Calculated properties

| Compound | Case | Functional | Remark | ⁷⁵As nuclear quadrupole coupling constant [MHz] | Atomic spin population (Voronoi partitioning) [electrons] |
|---|---|---|---|---|---|
| ZB GaAs | Ga–N complex ($\mathrm{Ga_{As}}$–$\mathrm{N_{As}}$), charge 0, spin 1, about Cs symmetry, nucleus: As with 4 Ga at 2.44 to 2.56 Å, 3.81 Å from the atom with the most spin, mean of 2 alike | PBEsol on HSE06 geometries | the ground state is unsure | 17.6 | 0.038 |